Compound & Symmetry & Method & Result \\
\hline
Ag1 Ca4 In1 N2 & Amm2 & r2SCAN & E$_{f}$ -0.75 eV per atom \\
In1 S2 Sn1 & P$\bar{1}$ & r²SCAN+rVV10 & hole effective mass along a direction 17° from [110] 0.37 m₀; hole effective mass along a direction 7° from [1$\bar{1}$0] 0.73 m₀; valence-band hole effective mass at an angle of 7° to the reciprocal axis c* 3.7 m₀ \\